Formula & System & Functional & Remark & ¹¹⁵In nuclear quadrupole coupling constant (C_Q) [MHz] & η$_Q$ \\
\hline
InGaZnO$_4$ with an amorphous structure & In atom (neighbours O at 2.06, 2.12, 2.13 and 2.19 Å; H at 1.86 Å; nearest metal In at 3.16 Å; 1.86 Å from the defect) at interstitial H (charge -1; as H on metal; nearest metals In at 1.9 Å, In at 2.2 Å, Ga at 2.6 Å, Ga at 2.6 Å and Zn at 2.8 Å) & HSE06 on r2SCAN geometries & such values missed their lab check, which had only other elements; a learned potential made the glass; usually not the lowest form at this charge & -194 & 0.78 \\